Simulation summary

## cubic BN (F-43m) containing 2.7×10²¹ cm⁻³ substitutional Se on N sites (3.12% site fraction), periodically doped with neutral impurities, r2SCAN cell parameters from before doping, excluding SOC
LAK on r²SCAN geometries results
remark: not checked against measurements
electron Fermi energy (E_F − E_c) from the unperturbed host band structure at the same carrier concentration: 0.721 eV
g(E_F) of the undoped host in the rigid-band model at equal electron concentration: 6e+21 per eV per cm³

## Al7InN8 (space group Cm), Pt at the Al position (PtAl), ordered compound, not a random alloy, Wyckoff site 2a, 4 × N at d_avg = 1.91 Å
DFT-HSE06 results
remark: spin-orbit coupling matters here, and is left out; less sure for a partly filled d or f shell; the host's gap may be too narrow
trap level E_t − E_v (+2/+1): 0.39 eV
trap depth E_c − E_t (+2/+1): 4.15 eV
trap level E_t − E_v (+1/0): 1.32 eV
trap depth E_c − E_t (+1/0): 3.22 eV
trap level E_t − E_v (0/−1): 2.44 eV
trap depth E_c − E_t (0/−1): 2.10 eV

## shorted capacitor of polar (Pca21) Hf0.5Zr0.5O2 (001) on Ti-ended TiN(111) and under Ta-ended TaN(111), 8 cation planes thick, ordered alloy, rock-salt TiN and rock-salt TaN strained to fit the film, abrupt single-domain model, polarization counted from cubic fluorite, polarized toward the top interface, planes counted from the interface that the polarization points away from
r²SCAN+rVV10 results
remark: not checked against measurements
local cation–anion polar displacement normal to the interface at cation plane 2: 0.31 Å
local cation–anion polar displacement normal to the interface at cation plane 3: 0.32 Å
local cation–anion polar displacement normal to the interface at cation plane 4: 0.32 Å
local cation–anion polar displacement normal to the interface at cation plane 5: 0.32 Å
local cation–anion polar displacement normal to the interface at cation plane 6: 0.33 Å
local cation–anion polar displacement normal to the interface at cation plane 7: 0.32 Å

## rock-salt PbSe, interstitial N (N_{i})
DFT-HSE06 results
nearest-neighbour N–Se distance, charge state 0: 1.83 Å
nearest-neighbour N–Se distance, charge state -1: 1.86 Å

## reactant complex of the gas-phase protolysis Si(CH3)3(N(CH3)2) + CH3C(O)OH → Si(CH3)2(N(CH3)2)(OC(CH3)(O)) + CH4, multiplicity: singlet
ωB97X-D3(BJ) results
ΔS with respect to the free reactants at 298 K and 1 bar: -167.6 J/(mol K)
internuclear distance R(N–H) of the additional bond between the two reactant fragments: 1.69 Å
Mayer bond order for the additional inter-reactant N-H bond: 0.13
overall charge on the first reactant's atoms by Hirshfeld (stockholder) partitioning: 0.11 e

## dissociation of adsorbed Ir(hfac)(CO)2 into adsorbed Ir(CF3C(O)CC(CF3)O)(CO)2 and adsorbed H on Ir(111) carrying 6.2 preadsorbed CH3 per nm², 1.61 nm² cell, hfac: hexafluoroacetylacetonate
RPBE//rev-vdW-DF2 results
remark: the barrier may be too high, as the path starts above the reactants' lowest state; the reactant is unbound in this method, so this means little
transition-state energy relative to the adsorbed reactant: 3.86 eV

## CdTe (space group F-43m), interstitial Ag at the Cd core of the Frank partial of interstitial type, Burgers vector 1/3⟨111⟩, line along ⟨110⟩, fault plane (111), lowest core structure found, one defect per 18.5 Å of line
HSE06 on r²SCAN geometries results
remark: the same calculation in r2SCAN missed its lab check in Si; includes the potential of a charged line, which depends on the cell
binding energy to the dislocation (positive = attractive) at a Fermi level 0.93 eV above the VBM: 0.60 eV
binding energy to the dislocation (positive = attractive) at a Fermi level 1.49 eV above the VBM: 0.60 eV

## MoO2Br2* + SiI3* → MoO2Br* + SiBrI3* on Mo/Si-terminated t-MoSi2(110)
r²SCAN+rVV10//rev-vdW-DF2 results
remark: this method puts whole depositions too far uphill
reaction energy with each species adsorbed separately: 0.85 eV

## bare TiN(100), ordered monolayer of the phosphonic acid C11H25O4P (R-PO(OH)2 → RPO3H* + ½ H2, R = 11-hydroxyundecyl), 4.48 molecules per nm², 2 per cell
rev-vdW-DF2 results
remark: this kind of calculation missed its lab check; such tilts were far too large
tail tilt ⟨θ⟩ from the surface normal: 39 deg

## a-SiO2/a-InGaZnO4 stack (model 2), Zn atom (bonded to 4 O at 1.97 to 2.18 Å; 4.5 Å from the defect's centre; 0.9 Å into the amorphous InGaZnO4 from the interface) at an O vacancy with 2 N in place of 2 O beside it (charge +6; 4.0 Å into the amorphous InGaZnO4 from the interface) in a stack
DFT-HSE06 results
remark: one small model of the interface; includes a wider rearrangement of the stack; an unsure alignment; atoms move off their sites; the defect has rebonded away from its first site
IAO atomic charge of zinc in the electronic ground state: 1.55 e

## Al(C2H5)(acac)* → Al(C2H5)* + acac* on the Al-terminated Ni2Al3(10-11) surface, acac: acetylacetonate
harmonic transition-state theory on rev-vdW-DF2 results
remark: this method missed its lab check on barriers
log10 of the forward rate constant in s⁻¹ at 200 °C: -0.2
log10 of the forward rate constant in s⁻¹ at 300 °C: 2.2
log10 of the forward rate constant in s⁻¹ at 400 °C: 3.8
log10 of the reverse rate constant in s⁻¹ at 300 °C, per site at unit coverages: 3.7

## AlRu (space group Pm-3m), randomly distributed Ar_Ru substitutional defects, defect-to-lattice-site ratio 2.8:100, corresponding to 6% of the ruthenium positions
DFT-PBEsol results
electronic density of states at the Fermi energy, N(E_F): 0.75 states/(eV atom)

## bare GaN(10-10), C atom (bonded to H, 2 C and Ru; C-C 1.42 to 1.43 Å, C-Ru 2.13 Å; one of 7 alike) of intact adsorbed RuCp2, coverage 1.01 per nm²
r²SCAN ΔSCF on r²SCAN+rVV10 geometries results
remark: not checked against measurements; partly dissociated, with a bond stretched by over 18%
core-level C 1s binding-energy shift (relative to C bonded to H, 2 C and Ru in gaseous RuCp2): -0.31 eV
initial-state part of the C 1s shift (relative to C bonded to H, 2 C and Ru in gaseous RuCp2): 0.92 eV
final-state (screening) part of the C 1s shift (relative to C bonded to H, 2 C and Ru in gaseous RuCp2): -1.23 eV

## removal of one neutral NCO fragment from the free Y(NCO)3⁻ ion to leave Y(NCO)2⁻
ωB97M-V//ωB97X-D3(BJ) results
remark: not checked against measurements
dissociation energy at 0 K: 5.25 eV

## a-InZnO (In:Zn = 1:5), O atom (bonded to 2 In and 2 Zn; 3.37 Å from the defect) at an O vacancy holding two H (charge +2; as one H on metal and a hydroxyl; the missing O was bonded to 4 Zn; nearest metals Zn at 1.9 Å, Zn at 2.0 Å, Zn at 2.2 Å, Zn at 2.4 Å and Zn at 2.7 Å)
LAK on r²SCAN geometries results
remark: such values missed their lab check; a learned potential made the glass
¹⁷O quadrupole coupling constant (C_Q): -2.21 MHz

## reaction MoCp(CO)2(NO)* + O* → Mo(CO)2(NO)* + cyclo[CH(O)CHCHCHCH]* on Mo(110) precovered with 11.4 O per nm², 1.75 nm² surface supercell
harmonic transition-state theory on rev-vdW-DF2 results
remark: this method missed its lab check on clean surfaces' barriers; the layer rearranges into a higher form than its reference, and a lower one may exist; the layer rearranges into a lower form than its reference; the layer has a lower arrangement that the search missed; the path's real top is probably higher; only an estimate, as no saddle converged; may be too fast, as any rise to the separated fragments isn't counted
log10(k_f/s⁻¹) at 200 °C, per site at unit coverages: -30.5
log10(k_f/s⁻¹) at 300 °C, per site at unit coverages: -22.7
log10(k_f/s⁻¹) at 400 °C, per site at unit coverages: -17.2

## interstitial In near the interface of amorphous Al2O3 on amorphous InGa3Zn2O8, 2.8 Å into the amorphous InGa3Zn2O8 from interface 1, bonded to 6 O at charge +3, bonded to 1 Ga + 3 O at charge +1
DFT-HSE06 results
remark: one site in one model; a metastable level; the glass itself may hold the carrier; this method missed its lab check; includes rebonding
energy of the vertical +1 → +2 charge transition level measured from the valence band edge of amorphous InGa3Zn2O8: 1.26 eV
Franck-Condon relaxation energy in charge state +2 after the vertical transition from +1: 1.27 eV
offset ΔQ of the potential energy minima in the configuration coordinate diagram, +2/+1: 12.7 amu^½ Å

## bare a-Al2O3, F atom (in F5W; bonded to W, and to Al of the surface; F-W 2.12 Å, F-surface Al 1.78 Å) of reacted WF6 (split into F5W (on Al and O) and F (on Al)), surface coverage 0.90 nm⁻²
r²SCAN on r²SCAN+rVV10 geometries results
remark: one small patch, and a learned potential made the glass; other products may be lower
ground-state QTAIM charge of F: -0.76 e

## Si(100)-(2×1), with one H on each dimer atom, band of the C-H stretch of CH bonded to two C and Ru (4 modes per cell) at the reacting site after the step Si-H* + Ru(EtCp)(dmpd) → Si-Ru(EtCp)* + Hdmpd (dmpd = 2,4-dimethylpentadienyl), 1.2 nm² cell
r²SCAN+rVV10 results
remark: the product may have lower forms
mean bond length ⟨r⟩ of the stretching bonds: 1.081 Å
Cartesian force constant of the bonded pair projected onto the bond axis: 33.8 eV/Å²

## monoclinic ZrO2, Cl–Ta complex (ClO–TaZr), defect charge -2, O site with CN = 3, host d(O–Zr) = 2.05–2.16 Å
DFT-r2SCAN results
remark: such values missed their lab check
O 1s binding energy shift relative to defect-free bulk in the initial-state approximation (single atom 3.4 Å from the defect centre): -0.46 eV
oxygen 1s initial-state core-level shift (CLS) in binding energy with respect to the pristine crystal, for the one atom with the lower value among 2 inequivalent types 3.7 Å from the center of the defect: -0.38 eV
initial-state O 1s core-level binding energy shift relative to the pristine crystal for an atom 3.7 Å from the defect center (higher value of 2 inequivalent site types at that distance): -0.12 eV
O 1s binding energy shift relative to defect-free bulk in the initial-state approximation (single atom 3.8 Å from the defect centre): -0.10 eV
oxygen 1s initial-state core-level shift (CLS) in binding energy with respect to the pristine crystal, for the one atom with the lower value among 2 inequivalent types 4.5 Å from the center of the defect: -0.55 eV
initial-state O 1s core-level binding energy shift relative to the pristine crystal for an atom 4.5 Å from the defect center (higher value of 2 inequivalent site types at that distance): -0.43 eV

## HfZrO4 (space group Pc), Y on Zr's site, polar orthorhombic phase, Hf and Zr in alternate (001) planes, charge +1, spin 1, about C1 symmetry, nucleus: O with 2 Zr at 2.07 to 2.15 Å and 1 Hf at 2.16 Å, 2.58 Å from the atom with the most spin
r²SCAN on HSE06 geometries results
remark: a lower, rearranged state exists; in a test radical the isotropic part was over 25% off the all-electron value
isotropic hyperfine parameter a for ¹⁷O: -9.38 MHz
electron–nuclear dipolar coupling constant T for ¹⁷O (A∥ = A_iso + 2T): -9.01 MHz

## AlN (P63mc) with As on 2.78% of the N sites (1.3×10²¹ cm⁻³), periodic array of neutral dopants, at the undoped r2SCAN lattice, no spin-orbit coupling
HSE06 on r²SCAN geometries results
remark: not checked against measurements
electron–dopant coupling strength (RMS matrix element × cell volume, Δk = 0.63 Å⁻¹, 0.80 eV from the CB edge): 68 eV Å³

## an O vacancy with added 2 H near the interface of monoclinic HfO2(001) on amorphous SiO2, 2.0 Å into the amorphous SiO2 from interface 1
HISS results
remark: one site in one model; not checked against measurements
energy released on binding 2 free H atoms at constant charge +2: 4.79 eV
binding energy (positive if bound) relative to 2 free H atoms (Fermi level at mid-gap of monoclinic HfO2): 4.79 eV

## the gas-phase dissociative ionization e⁻ + W(CO)5(py) → W(CO)5⁺ + pyridine + 2 e⁻, py: pyridine
B2GP-PLYP-D3(BJ)//ωB97X-D3(BJ) results
remark: not checked against measurements
thermochemical threshold E_th(0 K): 10.24 eV